Simulation summary

| Crystal | Case | Functional | Remark | Initial-state Bader charge of Hf (no core hole) [e] | Hf Bader charge (core-hole state, incl. hole charge) [e] | Core-hole-induced increase in the adsorbate's Bader electron count (overestimates CT) |
|---|---|---|---|---|---|---|
| hydroxylated monoclinic HfO2(-111), with 2.3 terminal OH and 2.3 bridging OH per nm² | Hf atom (in C6H18HfN3; bonded to 3 N, and to 2 O of the surface) of reacted Hf(NMe2)4 (split into C6H18HfN3 (on Hf and O) and C2H7N (with H from the slab, with no bond to the surface)), coverage 0.76 per nm² | r2SCAN on r2SCAN+rVV10 geometries | other products may be lower | 2.42 | 2.45 | 0.37 |